Task: estimate the DD-PBE0 on HSE06 geometries result for S on C's site next to vanadium (V, which isn't a vacancy) on Si's site in 4H-SiC (P63mc) (4H polytype, charge 0, spin 3/2, on the quasi-cubic site of C and the quasi-cubic site of Si, about Cs symmetry, nucleus: Si with 4 C at 1.83 to 1.93 Å, 2.71 Å from the atom with the most spin, mean of 2 alike) (remark: the isotropic part lacks core polarization).
Answer: isotropic part of the ²⁹Si hyperfine tensor -8.90 MHz and silicon-29 dipolar hyperfine coupling constant (A∥ − A_iso)/2 -0.42 MHz